InGaZnO4 (amorphous, low density, 4.75 g/cm³), H atom (neighbours Ga at 1.55 Å (which has 3 O); nearest O at 2.69 and 2.82 Å) at an O vacancy holding one H (charge -1; as H on metal; the missing O was bonded to 2 In and 1 Ga; nearest metals Ga at 1.7 Å, In at 2.6 Å, Ga at 3.2 Å, Zn at 3.3 Å and In at 3.5 Å) by r2SCAN meta-GGA (remark: such values missed their lab check, which had only other elements; a learned potential made the glass; it may ionize in a larger cell; metals trap two of the electrons, and in HSE06 such forms are almost never as stable as charge +1) → ²H QCC (C_Q) 0.076 MHz, EFG asymmetry parameter η 0.02